crystal  symmetry  theory  electronic DOS in a window of about ±0.2 eV centered on the Fermi energy [states/eV per atom]  Fermi velocity averaged over the Fermi surface [10⁵ m/s]
Ba-Pd-Al-In compound BaPdAlIn  #160  r2SCAN+SOC  0.721  4.000